Relaxed structures from a DFT study of Mo at the coincidence interface of Cu(111) with Ti-terminated TiN(111)

They can include metastable forms and reference structures, such as a clean host or a free molecule. Learned potentials proposed many of the starting structures, and made any amorphous part.

A periodic cell (Cu83MoN27Ti36), relaxed in r2SCAN with the first 30 atoms held:
147
Lattice="7.5849 4.3791 0 -7.5849 4.3791 0 0 0 24.2582" pbc="T T T"
N 0.834 1.48 19.421
N -1.695 2.94 19.379
N 3.362 2.94 19.379
N -4.223 4.399 19.422
N 0.834 4.399 19.422
N 5.89 4.399 19.422
N -1.695 5.859 19.421
N 3.362 5.859 19.421
N 0.834 7.319 19.379
Ti -2.522 1.507 20.564
Ti 2.535 1.507 20.564
Ti -0.041 2.94 20.564
Ti 5.016 2.94 20.564
Ti -2.522 4.372 20.564
Ti 2.535 4.372 20.564
Ti 0.006 5.886 20.564
Ti 2.488 7.319 20.564
Ti 0.006 8.751 20.564
Cu -0.501 0.865 22.843
Cu -4.088 2.943 22.843
Cu -1.695 2.94 22.771
Cu 0.969 2.943 22.843
Cu 3.362 2.94 22.771
Cu -5.552 5.01 22.843
Cu -0.495 5.01 22.843
Cu 4.561 5.01 22.843
Cu -3.029 5.244 22.843
Cu 2.027 5.244 22.843
Cu -1.56 7.322 22.843
Cu 0.834 7.319 22.771
Cu -6.802 4.393 0.649
Cu -1.745 4.393 0.649
Cu 2.085 6.622 0.65
Cu -2.958 2.188 0.651
Cu -0.442 2.241 0.652
Cu 2.098 2.189 0.651
Cu -4.242 4.402 0.657
Cu 0.814 4.401 0.654
Cu 3.312 4.394 0.65
Cu 5.87 4.401 0.654
Cu -2.971 6.62 0.651
Cu -0.429 6.569 0.654
Cu -1.728 1.483 2.713
Cu 0.796 1.481 2.707
Cu -5.529 3.678 2.713
Cu -3.002 3.666 2.715
Cu -0.472 3.677 2.712
Cu 2.056 3.668 2.713
Cu 4.585 3.677 2.713
Cu -4.258 5.864 2.711
Cu -1.733 5.86 2.707
Cu 0.801 5.861 2.712
Cu 3.322 5.862 2.706
Cu -0.474 8.048 2.714
Cu -0.486 0.755 4.772
Cu -4.284 2.944 4.778
Cu -1.751 2.945 4.771
Cu 0.776 2.944 4.769
Cu 3.306 2.945 4.77
Cu -5.541 5.135 4.772
Cu -3.02 5.134 4.766
Cu -0.485 5.135 4.771
Cu 2.043 5.133 4.771
Cu 4.57 5.137 4.769
Cu -1.753 7.323 4.776
Cu 0.774 7.32 4.765
Cu -3.033 2.225 6.831
Cu -0.504 2.216 6.831
Cu 2.022 2.221 6.831
Cu -6.817 4.398 6.818
Cu -4.298 4.408 6.847
Cu -1.77 4.412 6.817
Cu 0.761 4.404 6.836
Cu 3.296 4.407 6.826
Cu 5.82 4.412 6.837
Cu -3.043 6.593 6.832
Cu -0.508 6.596 6.838
Cu 2.014 6.585 6.831
Cu -1.807 1.509 8.903
Cu 0.731 1.459 8.875
Cu -5.571 3.633 8.892
Cu -3.027 3.707 8.897
Cu -0.536 3.671 8.88
Cu 2.039 3.705 8.892
Cu 4.551 3.665 8.89
Cu -4.354 5.878 8.912
Cu -1.811 5.873 8.883
Cu 0.707 5.86 8.916
Cu 3.279 5.872 8.874
Cu -0.496 8.065 8.885
Cu -4.197 2.955 10.945
Cu -1.688 7.333 10.939
Cu -0.633 0.807 10.97
Mo 0.825 2.962 11.041
Cu 3.336 2.967 11.049
Cu -5.65 4.995 10.967
Cu -0.669 5.093 10.973
Cu 4.451 5.066 10.97
Cu -3.157 5.233 10.993
Cu 1.976 5.288 10.971
Cu -1.804 2.95 11.078
Cu 0.727 7.317 11.061
Ti 2.526 1.525 13.246
Ti -2.505 1.493 13.264
Ti -5.077 2.935 13.26
Ti -0.016 2.933 13.311
Ti 5.033 2.933 13.258
Ti -7.555 4.386 13.259
Ti -2.504 4.38 13.267
Ti 2.525 4.353 13.254
Ti 0.032 5.865 13.256
N -0.841 1.451 14.439
N -3.376 2.936 14.414
N -5.889 4.408 14.411
N -0.84 4.419 14.437
N 4.222 4.4 14.414
N 1.696 5.846 14.416
N -3.363 5.852 14.416
N -0.847 7.315 14.403
N 1.686 2.937 14.472
Ti -4.214 4.4 15.631
Ti 5.9 4.39 15.64
Ti -1.684 5.862 15.641
Ti 3.37 5.854 15.634
Ti 0.845 7.316 15.64
Ti 0.842 1.465 15.653
Ti -1.693 2.937 15.654
Ti 3.383 2.936 15.652
Ti 0.842 4.409 15.653
N -0.004 0.015 16.917
N -2.531 1.476 16.913
N 2.527 1.477 16.915
N -5.058 2.938 16.91
N -0.004 2.938 16.919
N 5.052 2.938 16.918
N -2.532 4.399 16.914
N 2.527 4.398 16.916
N -0.003 5.861 16.917
Ti -0.848 1.474 18.188
Ti -3.384 2.939 18.183
Ti 1.674 2.939 18.186
Ti -5.903 4.401 18.186
Ti -0.847 4.403 18.188
Ti 4.21 4.404 18.186
Ti -3.376 5.852 18.186
Ti 1.681 5.855 18.186
Ti -0.855 7.318 18.183

A periodic cell (Cu83MoN27Ti36), relaxed in r2SCAN with the first 30 atoms held:
147
Lattice="7.5849 4.3791 0 -7.5849 4.3791 0 0 0 24.2582" pbc="T T T"
N 0.834 1.48 19.421
N -1.695 2.94 19.379
N 3.362 2.94 19.379
N -4.223 4.399 19.422
N 0.834 4.399 19.422
N 5.89 4.399 19.422
N -1.695 5.859 19.421
N 3.362 5.859 19.421
N 0.834 7.319 19.379
Ti -2.522 1.507 20.564
Ti 2.535 1.507 20.564
Ti -0.041 2.94 20.564
Ti 5.016 2.94 20.564
Ti -2.522 4.372 20.564
Ti 2.535 4.372 20.564
Ti 0.006 5.886 20.564
Ti 2.488 7.319 20.564
Ti 0.006 8.751 20.564
Cu -0.501 0.865 22.843
Cu -4.088 2.943 22.843
Cu -1.695 2.94 22.771
Cu 0.969 2.943 22.843
Cu 3.362 2.94 22.771
Cu -5.552 5.01 22.843
Cu -0.495 5.01 22.843
Cu 4.561 5.01 22.843
Cu -3.029 5.244 22.843
Cu 2.027 5.244 22.843
Cu -1.56 7.322 22.843
Cu 0.834 7.319 22.771
Cu -2.932 2.188 0.649
Cu -0.418 2.241 0.649
Cu 2.124 2.187 0.649
Cu -1.721 4.391 0.65
Cu 3.335 4.393 0.65
Cu -2.945 6.619 0.649
Cu -6.777 4.392 0.651
Cu -4.219 4.4 0.654
Cu 0.838 4.4 0.654
Cu 5.894 4.399 0.654
Cu -0.404 6.568 0.65
Cu 2.11 6.619 0.651
Cu -1.682 1.48 2.71
Cu 0.84 1.481 2.703
Cu -5.482 3.675 2.713
Cu -2.956 3.665 2.711
Cu -0.425 3.675 2.711
Cu 2.102 3.665 2.711
Cu 4.63 3.675 2.711
Cu -4.21 5.861 2.71
Cu -1.687 5.857 2.703
Cu 0.846 5.86 2.713
Cu 3.371 5.86 2.704
Cu -0.427 8.045 2.713
Cu -0.419 0.751 4.771
Cu -4.212 2.942 4.772
Cu -1.684 2.942 4.762
Cu 0.845 2.942 4.769
Cu 3.373 2.943 4.772
Cu -5.478 5.136 4.764
Cu -2.948 5.131 4.768
Cu -0.419 5.132 4.77
Cu 2.114 5.132 4.765
Cu 4.638 5.132 4.768
Cu -1.686 7.316 4.765
Cu 0.845 7.322 4.774
Cu -2.941 2.216 6.824
Cu -0.418 2.213 6.823
Cu 2.108 2.223 6.833
Cu -6.735 4.407 6.83
Cu -4.217 4.409 6.826
Cu -1.677 4.4 6.823
Cu 0.86 4.408 6.824
Cu 3.388 4.404 6.834
Cu 5.906 4.39 6.825
Cu -2.947 6.584 6.834
Cu -0.418 6.589 6.83
Cu 2.118 6.59 6.83
Cu -1.69 1.469 8.869
Cu 0.844 1.493 8.89
Cu 4.655 3.631 8.898
Cu -5.477 3.657 8.889
Cu -2.944 3.695 8.871
Cu -0.391 3.667 8.867
Cu 2.148 3.703 8.9
Cu -4.243 5.876 8.898
Cu -1.676 5.852 8.891
Cu 0.846 5.879 8.888
Cu 3.394 5.87 8.892
Cu -0.393 8.052 8.889
Cu -0.441 0.781 10.944
Cu -0.406 5.087 10.942
Cu -4.162 2.97 10.953
Cu 0.999 2.952 10.962
Cu -5.54 5.049 10.96
Cu 4.583 5.003 10.956
Cu 2.09 5.247 10.966
Cu -3.01 5.26 10.958
Cu -1.562 7.3 10.97
Mo -1.675 2.943 11.099
Cu 3.381 2.944 11.062
Cu 0.853 7.323 11.07
Ti -2.516 1.522 13.249
Ti -0.056 2.931 13.25
Ti -2.507 4.357 13.249
Ti 2.54 1.51 13.27
Ti 5.012 2.937 13.271
Ti 2.538 4.362 13.27
Ti 0.005 5.883 13.263
Ti 2.492 7.311 13.263
Ti 0.008 8.749 13.263
N -0.849 1.47 14.434
N -3.386 2.939 14.434
N 1.674 2.936 14.425
N -5.902 4.404 14.418
N -0.846 4.402 14.434
N 4.207 4.4 14.423
N 1.681 5.847 14.42
N -3.377 5.854 14.424
N -0.861 7.317 14.42
Ti 0.839 1.479 15.641
Ti -4.223 4.403 15.64
Ti 0.84 4.396 15.641
Ti 5.888 4.394 15.642
Ti -1.697 5.861 15.642
Ti 3.361 5.852 15.642
Ti 0.835 7.317 15.648
Ti -1.693 2.938 15.66
Ti 3.364 2.938 15.654
N -0.009 0.019 16.913
N -2.538 1.477 16.917
N 2.519 1.477 16.917
N -5.065 2.938 16.913
N -0.007 2.938 16.917
N 5.049 2.938 16.918
N -2.538 4.399 16.917
N 2.519 4.399 16.918
N -0.008 5.857 16.912
Ti -0.85 1.475 18.186
Ti -3.386 2.939 18.185
Ti 1.671 2.939 18.186
Ti -5.906 4.403 18.186
Ti -0.849 4.403 18.186
Ti 4.207 4.403 18.186
Ti -3.378 5.853 18.187
Ti 1.678 5.854 18.187
Ti -0.857 7.318 18.185

A periodic cell (Cu83MoN27Ti36), relaxed in r2SCAN with the first 30 atoms held:
147
Lattice="7.5849 4.3791 0 -7.5849 4.3791 0 0 0 24.2582" pbc="T T T"
N 0.834 1.48 19.421
N -1.695 2.94 19.379
N 3.362 2.94 19.379
N -4.223 4.399 19.422
N 0.834 4.399 19.422
N 5.89 4.399 19.422
N -1.695 5.859 19.421
N 3.362 5.859 19.421
N 0.834 7.319 19.379
Ti -2.522 1.507 20.564
Ti 2.535 1.507 20.564
Ti -0.041 2.94 20.564
Ti 5.016 2.94 20.564
Ti -2.522 4.372 20.564
Ti 2.535 4.372 20.564
Ti 0.006 5.886 20.564
Ti 2.488 7.319 20.564
Ti 0.006 8.751 20.564
Cu -0.501 0.865 22.843
Cu -4.088 2.943 22.843
Cu -1.695 2.94 22.771
Cu 0.969 2.943 22.843
Cu 3.362 2.94 22.771
Cu -5.552 5.01 22.843
Cu -0.495 5.01 22.843
Cu 4.561 5.01 22.843
Cu -3.029 5.244 22.843
Cu 2.027 5.244 22.843
Cu -1.56 7.322 22.843
Cu 0.834 7.319 22.771
Cu -2.934 2.188 0.651
Cu -0.42 2.241 0.65
Cu 2.123 2.189 0.65
Cu -6.778 4.391 0.651
Cu -4.222 4.402 0.653
Cu -1.721 4.391 0.652
Cu 0.836 4.398 0.654
Cu 3.334 4.391 0.652
Cu 5.895 4.401 0.654
Cu -2.949 6.619 0.652
Cu -0.406 6.569 0.652
Cu 2.109 6.62 0.65
Cu -1.686 1.483 2.715
Cu 0.838 1.48 2.7
Cu -5.486 3.673 2.714
Cu -2.964 3.668 2.708
Cu -0.43 3.675 2.715
Cu 2.1 3.665 2.716
Cu 4.634 3.679 2.708
Cu -4.213 5.861 2.715
Cu -1.69 5.858 2.711
Cu 0.844 5.854 2.707
Cu 3.366 5.859 2.709
Cu -0.429 8.044 2.717
Cu -0.423 0.753 4.766
Cu -4.22 2.943 4.779
Cu 0.841 2.941 4.765
Cu -1.7 2.951 4.763
Cu 3.384 2.95 4.761
Cu -5.479 5.131 4.764
Cu -2.956 5.134 4.778
Cu -0.421 5.127 4.777
Cu 2.108 5.125 4.778
Cu 4.639 5.136 4.778
Cu -1.683 7.324 4.778
Cu 0.842 7.306 4.762
Cu -2.96 2.224 6.838
Cu -0.439 2.222 6.808
Cu 2.127 2.225 6.806
Cu -6.738 4.379 6.807
Cu -4.221 4.406 6.847
Cu -1.691 4.408 6.835
Cu 0.846 4.393 6.847
Cu 3.389 4.406 6.838
Cu 5.909 4.409 6.849
Cu -2.94 6.595 6.835
Cu -0.421 6.583 6.835
Cu 2.105 6.575 6.837
Cu -1.744 1.492 8.913
Mo 0.845 1.482 8.914
Cu -5.453 3.612 8.911
Cu 4.644 3.645 8.91
Cu -2.93 3.691 8.911
Cu -0.438 3.684 8.903
Cu 2.146 3.719 8.912
Cu -4.192 5.871 8.905
Cu -1.683 5.862 8.903
Cu 0.819 5.868 8.909
Cu 3.373 5.86 8.901
Cu -0.422 8.029 8.906
Cu -0.524 0.847 11.004
Cu -4.065 2.922 10.989
Cu 0.979 2.988 11.004
Cu -5.496 4.987 10.999
Cu -0.482 5.037 10.978
Cu 4.551 5.011 10.985
Cu -2.991 5.236 10.981
Cu 2.054 5.267 10.987
Cu -1.57 7.311 10.983
Cu -1.667 2.948 11.064
Cu 3.369 2.922 11.064
Cu 0.831 7.332 11.065
Ti -2.52 1.507 13.27
Ti 2.534 1.512 13.267
Ti -0.043 2.931 13.268
Ti 5.015 2.94 13.262
Ti -2.522 4.364 13.262
Ti 2.537 4.368 13.27
Ti 0.013 5.885 13.262
Ti 2.489 7.315 13.271
Ti 0.015 8.746 13.268
N -0.846 1.465 14.43
N -3.39 2.938 14.424
N 1.664 2.939 14.43
N -5.899 4.408 14.428
N -0.846 4.404 14.419
N 4.212 4.407 14.423
N -3.376 5.849 14.419
N 1.683 5.846 14.424
N -0.859 7.317 14.42
Ti 0.835 1.478 15.645
Ti -1.695 2.939 15.649
Ti 3.364 2.939 15.649
Ti -4.22 4.398 15.641
Ti 0.834 4.399 15.641
Ti 5.891 4.396 15.641
Ti -1.693 5.858 15.639
Ti 3.363 5.857 15.643
Ti 0.835 7.317 15.649
N -0.009 0.019 16.916
N -2.536 1.478 16.916
N 2.52 1.479 16.915
N -5.065 2.939 16.916
N -0.009 2.939 16.916
N 5.048 2.938 16.914
N -2.536 4.399 16.914
N 2.519 4.398 16.916
N -0.009 5.858 16.914
Ti -0.849 1.474 18.186
Ti -3.386 2.939 18.186
Ti 1.671 2.939 18.186
Ti -5.906 4.403 18.186
Ti -0.849 4.404 18.185
Ti 4.207 4.404 18.186
Ti -3.378 5.854 18.185
Ti 1.679 5.853 18.187
Ti -0.858 7.318 18.186

A periodic cell (Cu83MoN27Ti36), relaxed in r2SCAN with the first 30 atoms held:
147
Lattice="7.5849 4.3791 0 -7.5849 4.3791 0 0 0 24.2582" pbc="T T T"
N 0.834 1.48 19.421
N -1.695 2.94 19.379
N 3.362 2.94 19.379
N -4.223 4.399 19.422
N 0.834 4.399 19.422
N 5.89 4.399 19.422
N -1.695 5.859 19.421
N 3.362 5.859 19.421
N 0.834 7.319 19.379
Ti -2.522 1.507 20.564
Ti 2.535 1.507 20.564
Ti -0.041 2.94 20.564
Ti 5.016 2.94 20.564
Ti -2.522 4.372 20.564
Ti 2.535 4.372 20.564
Ti 0.006 5.886 20.564
Ti 2.488 7.319 20.564
Ti 0.006 8.751 20.564
Cu -0.501 0.865 22.843
Cu -4.088 2.943 22.843
Cu -1.695 2.94 22.771
Cu 0.969 2.943 22.843
Cu 3.362 2.94 22.771
Cu -5.552 5.01 22.843
Cu -0.495 5.01 22.843
Cu 4.561 5.01 22.843
Cu -3.029 5.244 22.843
Cu 2.027 5.244 22.843
Cu -1.56 7.322 22.843
Cu 0.834 7.319 22.771
Cu -2.951 2.196 0.649
Cu -0.438 2.247 0.649
Cu 2.101 2.196 0.65
Cu -6.798 4.4 0.649
Cu -1.742 4.4 0.649
Cu 3.315 4.4 0.649
Cu -2.967 6.627 0.648
Cu -0.425 6.573 0.649
Cu 2.089 6.627 0.65
Cu -4.238 4.407 0.655
Cu 0.819 4.408 0.654
Cu 5.874 4.408 0.655
Cu -1.721 1.495 2.714
Cu 0.801 1.492 2.705
Cu -5.522 3.69 2.714
Cu -2.995 3.681 2.714
Cu -0.465 3.689 2.705
Cu 2.063 3.681 2.712
Cu 4.591 3.689 2.713
Cu -4.254 5.879 2.706
Cu -1.729 5.873 2.705
Cu 0.807 5.874 2.712
Cu 3.335 5.877 2.699
Cu -0.467 8.054 2.706
Cu -0.475 0.76 4.762
Cu -4.267 2.966 4.775
Cu -1.741 2.964 4.764
Cu 0.786 2.963 4.762
Cu 3.312 2.968 4.773
Cu -5.535 5.157 4.773
Cu -3.016 5.16 4.76
Cu -0.478 5.154 4.76
Cu 2.065 5.159 4.759
Cu 4.584 5.157 4.772
Cu -1.743 7.339 4.773
Cu 0.787 7.337 4.771
Cu -3.019 2.25 6.839
Cu -0.494 2.216 6.809
Cu 2.026 2.252 6.837
Cu -6.807 4.418 6.827
Cu -4.295 4.44 6.839
Cu -1.769 4.439 6.806
Cu 0.793 4.446 6.807
Cu 3.316 4.438 6.831
Cu 5.829 4.42 6.837
Cu -3.034 6.62 6.831
Cu -0.498 6.617 6.835
Cu 2.042 6.623 6.832
Cu -1.822 1.492 8.905
Cu 0.775 1.47 8.894
Cu -5.556 3.679 8.908
Cu -3.051 3.727 8.899
Mo -0.492 3.689 8.918
Cu 2.079 3.727 8.906
Cu 4.554 3.685 8.902
Cu -4.331 5.905 8.908
Cu -1.799 5.928 8.894
Cu 0.739 5.942 8.907
Cu 3.272 5.89 8.899
Cu -0.483 8.111 8.9
Cu -0.577 0.895 10.989
Cu 0.908 2.946 10.983
Cu -4.184 2.961 10.958
Cu -5.645 5.039 10.992
Cu -0.66 5.126 11.017
Cu 4.446 5.072 10.987
Cu 1.913 5.242 10.989
Cu -3.125 5.25 10.984
Cu -1.665 7.394 10.952
Cu -1.778 2.971 11.082
Cu 3.305 2.968 11.069
Cu 0.749 7.34 11.072
Ti -2.51 1.493 13.279
Ti 2.547 1.503 13.27
Ti -0.039 2.932 13.255
Ti 5.023 2.925 13.261
Ti -7.566 4.368 13.265
Ti -2.508 4.37 13.264
Ti 2.55 4.37 13.269
Ti 0.031 5.878 13.289
Ti 2.494 7.307 13.26
N -0.837 1.465 14.427
N -3.382 2.933 14.423
N 1.674 2.934 14.423
N -5.893 4.403 14.421
N -0.836 4.403 14.426
N 4.22 4.399 14.427
N -3.364 5.843 14.427
N 1.697 5.845 14.435
N -0.853 7.312 14.422
Ti 0.841 1.474 15.641
Ti -1.684 2.939 15.648
Ti -4.216 4.395 15.641
Ti 0.841 4.392 15.644
Ti 5.898 4.393 15.644
Ti -1.686 5.853 15.645
Ti 3.371 5.853 15.647
Ti 3.373 2.937 15.65
Ti 0.843 7.318 15.652
N -0.004 0.018 16.916
N -2.531 1.477 16.916
N 2.524 1.477 16.915
N -5.06 2.937 16.916
N -0.005 2.936 16.915
N 5.052 2.937 16.916
N -2.533 4.396 16.916
N 2.525 4.396 16.917
N -0.003 5.856 16.917
Ti -0.848 1.474 18.186
Ti -3.383 2.939 18.186
Ti 1.674 2.938 18.185
Ti -5.904 4.402 18.187
Ti -0.848 4.402 18.187
Ti 4.209 4.401 18.188
Ti -3.376 5.853 18.186
Ti 1.68 5.853 18.187
Ti -0.855 7.318 18.187

A periodic cell (Cu84MoN27Ti36), relaxed in r2SCAN with the first 30 atoms held:
148
Lattice="7.5849 4.3791 0 -7.5849 4.3791 0 0 0 24.2582" pbc="T T T"
N 0.834 1.48 19.421
N -1.695 2.94 19.379
N 3.362 2.94 19.379
N -4.223 4.399 19.422
N 0.834 4.399 19.422
N 5.89 4.399 19.422
N -1.695 5.859 19.421
N 3.362 5.859 19.421
N 0.834 7.319 19.379
Ti -2.522 1.507 20.564
Ti 2.535 1.507 20.564
Ti -0.041 2.94 20.564
Ti 5.016 2.94 20.564
Ti -2.522 4.372 20.564
Ti 2.535 4.372 20.564
Ti 0.006 5.886 20.564
Ti 2.488 7.319 20.564
Ti 0.006 8.751 20.564
Cu -0.501 0.865 22.843
Cu -4.088 2.943 22.843
Cu -1.695 2.94 22.771
Cu 0.969 2.943 22.843
Cu 3.362 2.94 22.771
Cu -5.552 5.01 22.843
Cu -0.495 5.01 22.843
Cu 4.561 5.01 22.843
Cu -3.029 5.244 22.843
Cu 2.027 5.244 22.843
Cu -1.56 7.322 22.843
Cu 0.834 7.319 22.771
Cu -2.942 2.189 0.637
Cu -0.429 2.242 0.631
Cu 2.112 2.187 0.633
Cu -6.79 4.389 0.636
Cu -4.231 4.401 0.636
Cu -1.733 4.393 0.634
Cu 0.828 4.402 0.639
Cu 3.325 4.393 0.633
Cu 5.885 4.4 0.639
Cu -2.957 6.623 0.636
Cu -0.414 6.566 0.636
Cu 2.1 6.62 0.635
Cu -1.702 1.482 2.685
Cu 0.818 1.477 2.673
Cu -5.503 3.673 2.684
Cu -2.98 3.672 2.682
Cu -0.447 3.677 2.675
Cu 2.083 3.666 2.679
Cu 4.612 3.681 2.687
Cu -4.234 5.862 2.682
Cu -1.711 5.862 2.679
Cu 0.826 5.861 2.686
Cu 3.352 5.861 2.677
Cu -0.45 8.041 2.688
Cu -0.45 0.742 4.731
Cu -4.24 2.944 4.734
Cu -1.723 2.95 4.711
Cu 0.815 2.94 4.71
Cu 3.348 2.947 4.722
Cu -5.509 5.125 4.723
Cu -2.988 5.141 4.732
Cu -0.455 5.132 4.722
Cu 2.088 5.133 4.724
Cu 4.614 5.139 4.741
Cu -1.719 7.322 4.742
Cu 0.815 7.316 4.732
Cu -0.478 2.221 6.726
Cu 2.087 2.206 6.74
Cu 0.815 4.406 6.748
Cu -2.982 2.227 6.795
Cu -6.766 4.392 6.784
Cu -4.257 4.406 6.801
Cu -1.749 4.416 6.757
Cu 3.359 4.395 6.774
Cu 5.871 4.4 6.813
Cu -2.996 6.594 6.802
Cu -0.454 6.601 6.776
Cu 2.092 6.597 6.777
Cu 0.76 1.56 8.715
Cu -0.521 3.716 8.729
Cu -1.767 1.502 8.85
Cu 2.083 3.631 8.761
Cu 3.346 5.797 8.816
Cu -1.701 5.878 8.806
Cu 0.843 5.878 8.779
Cu 4.629 3.606 8.883
Cu -5.492 3.666 8.899
Cu -3.027 3.677 8.875
Cu -4.269 5.83 8.904
Cu -0.393 8.105 8.871
Cu 0.537 3.091 10.753
Cu 2.092 4.866 10.824
Cu -0.325 5.312 10.812
Cu 2.837 2.573 11.049
Cu -1.835 3.562 11.011
Cu 1.381 7.028 11.05
Mo 1.064 0.686 11.054
Cu -4.207 4.365 11.084
Cu -2.595 6.016 11.072
Cu 3.848 6.497 11.096
Cu -1.258 1.326 11.162
Cu 4.46 4.243 11.182
Cu -0.93 7.661 11.159
Ti -0.009 2.904 13.232
Ti -0.007 5.88 13.247
Ti 0.022 0.028 13.302
Ti -2.544 1.486 13.323
Ti 5.047 2.933 13.329
Ti -5.054 2.957 13.302
Ti -2.544 4.407 13.287
Ti 2.554 4.397 13.257
Ti -5.072 5.818 13.279
N 1.676 2.937 14.407
N -0.842 4.399 14.404
N 1.681 5.856 14.413
N -0.847 1.487 14.455
N -3.373 2.949 14.454
N -5.899 4.395 14.488
N 4.206 4.398 14.46
N -3.372 5.849 14.456
N -0.848 7.302 14.451
Ti 0.838 4.399 15.626
Ti 0.835 1.489 15.66
Ti -1.685 2.946 15.658
Ti 3.359 2.936 15.656
Ti -4.208 4.399 15.677
Ti 5.897 4.395 15.663
Ti -1.684 5.853 15.657
Ti 3.362 5.856 15.66
Ti 0.831 7.302 15.667
N -0.005 0.018 16.926
N -2.533 1.481 16.924
N 2.521 1.481 16.929
N -5.065 2.937 16.929
N -0.004 2.943 16.92
N 5.049 2.936 16.925
N -2.532 4.396 16.931
N 2.517 4.396 16.917
N -0.003 5.852 16.922
Ti -0.849 1.475 18.193
Ti -3.384 2.938 18.195
Ti 1.672 2.94 18.19
Ti -5.906 4.403 18.192
Ti -0.847 4.403 18.186
Ti 4.207 4.402 18.19
Ti -3.377 5.854 18.195
Ti 1.679 5.851 18.191
Ti -0.855 7.317 18.193

A periodic cell (Cu84MoN27Ti36), relaxed in r2SCAN with the first 30 atoms held:
148
Lattice="7.5849 4.3791 0 -7.5849 4.3791 0 0 0 24.2582" pbc="T T T"
N 0.834 1.48 19.421
N -1.695 2.94 19.379
N 3.362 2.94 19.379
N -4.223 4.399 19.422
N 0.834 4.399 19.422
N 5.89 4.399 19.422
N -1.695 5.859 19.421
N 3.362 5.859 19.421
N 0.834 7.319 19.379
Ti -2.522 1.507 20.564
Ti 2.535 1.507 20.564
Ti -0.041 2.94 20.564
Ti 5.016 2.94 20.564
Ti -2.522 4.372 20.564
Ti 2.535 4.372 20.564
Ti 0.006 5.886 20.564
Ti 2.488 7.319 20.564
Ti 0.006 8.751 20.564
Cu -0.501 0.865 22.843
Cu -4.088 2.943 22.843
Cu -1.695 2.94 22.771
Cu 0.969 2.943 22.843
Cu 3.362 2.94 22.771
Cu -5.552 5.01 22.843
Cu -0.495 5.01 22.843
Cu 4.561 5.01 22.843
Cu -3.029 5.244 22.843
Cu 2.027 5.244 22.843
Cu -1.56 7.322 22.843
Cu 0.834 7.319 22.771
Cu -2.937 2.178 0.634
Cu -0.42 2.236 0.635
Cu 2.121 2.177 0.632
Cu -6.782 4.381 0.634
Cu -4.223 4.39 0.639
Cu -1.727 4.384 0.635
Cu 0.834 4.392 0.638
Cu 3.332 4.383 0.634
Cu 5.891 4.393 0.639
Cu -2.949 6.611 0.635
Cu -0.408 6.559 0.636
Cu 2.106 6.611 0.637
Cu -1.686 1.469 2.683
Cu 0.833 1.462 2.675
Cu -2.964 3.648 2.686
Cu 2.094 3.649 2.678
Cu -5.491 3.655 2.685
Cu -0.436 3.666 2.683
Cu 4.627 3.658 2.68
Cu -4.217 5.84 2.679
Cu -1.695 5.845 2.683
Cu 0.836 5.844 2.687
Cu 3.363 5.841 2.677
Cu -0.435 8.031 2.688
Cu -0.429 0.733 4.736
Cu -4.224 2.912 4.728
Cu -1.691 2.925 4.73
Cu 0.826 2.922 4.713
Cu 3.364 2.911 4.712
Cu -5.489 5.1 4.721
Cu -2.958 5.103 4.732
Cu -0.434 5.114 4.745
Cu 2.096 5.107 4.726
Cu 4.633 5.105 4.721
Cu -1.692 7.299 4.735
Cu 0.827 7.297 4.734
Cu 2.081 2.181 6.731
Cu 3.374 4.356 6.746
Cu -2.941 2.188 6.754
Cu -0.417 2.19 6.784
Cu -6.75 4.373 6.791
Cu -4.224 4.371 6.774
Cu -1.691 4.373 6.806
Cu 0.825 4.369 6.776
Cu 5.911 4.369 6.789
Cu -2.947 6.562 6.767
Cu -0.432 6.565 6.81
Cu 2.084 6.566 6.771
Cu 3.373 5.813 8.719
Cu -1.663 1.455 8.799
Cu -5.485 3.637 8.842
Cu 2.095 3.618 8.768
Cu -3.004 3.654 8.835
Cu 4.686 3.65 8.825
Cu 0.812 5.759 8.831
Cu -4.264 5.914 8.751
Cu 0.841 1.436 8.87
Cu -0.461 3.587 8.882
Cu -1.729 5.815 8.87
Cu -0.366 7.997 8.884
Cu -4.44 2.694 10.842
Cu 2.318 4.902 10.776
Cu 4.688 5.35 10.797
Cu -0.496 1.644 11.044
Cu 1.702 2.517 11.004
Cu 3.965 3.128 11.068
Cu -2.064 3.312 11.059
Cu 6.362 3.765 11.134
Cu 0.111 4.284 11.123
Cu -6.296 4.5 11.055
Mo -3.904 5.052 11.062
Cu 0.728 6.678 11.07
Cu -1.602 5.868 11.255
Ti -2.507 1.486 13.238
Ti 2.512 4.38 13.235
Ti -0.009 0.014 13.3
Ti 2.543 1.472 13.268
Ti -0.011 2.939 13.299
Ti 5.054 2.918 13.324
Ti -5.075 2.974 13.255
Ti -2.554 4.428 13.301
Ti -0.01 5.851 13.332
N -0.854 1.479 14.441
N -3.388 2.933 14.417
N 1.676 2.952 14.434
N -5.907 4.398 14.448
N 4.204 4.407 14.407
N 1.691 5.856 14.418
N -0.842 4.397 14.463
N -3.383 5.86 14.488
N -0.844 7.316 14.463
Ti 0.839 1.484 15.65
Ti 3.365 5.854 15.632
Ti -1.697 2.938 15.654
Ti 3.355 2.953 15.661
Ti -4.227 4.393 15.663
Ti 0.845 4.399 15.657
Ti 5.89 4.403 15.655
Ti -1.685 5.857 15.684
Ti 0.84 7.317 15.668
N -0.007 0.021 16.922
N -2.539 1.482 16.918
N 2.52 1.482 16.924
N -5.062 2.935 16.924
N -0.009 2.94 16.923
N 5.045 2.942 16.928
N -2.537 4.395 16.93
N 2.524 4.403 16.923
N -0.004 5.86 16.932
Ti -0.85 1.476 18.189
Ti -3.386 2.938 18.19
Ti 1.672 2.939 18.191
Ti -5.907 4.404 18.191
Ti -0.849 4.402 18.195
Ti 4.207 4.405 18.189
Ti -3.379 5.855 18.193
Ti 1.681 5.853 18.189
Ti -0.856 7.32 18.196
